DFT results

Compound, Space group, System, Theory, Remark, Result
monoclinic ordered Sn2HgSeS0.5Te1.5, Pm, -, r2SCAN meta-GGA, -, hole mass (harmonic mean over directions) 0.445 m_e; median energy of the optical transitions 2.267 eV; energy of mixing from Sn4Hg2S3Te3 and Sn4Hg2Se3Te3 in the Pm structure -1.587 meV/atom
tetragonal MnCo8(001), I4/mmm, 6.9-Å-thick slab, vdW-DF2, doubtful: it includes the strain energy of another functional's geometry, surface energy 1.88 J/m2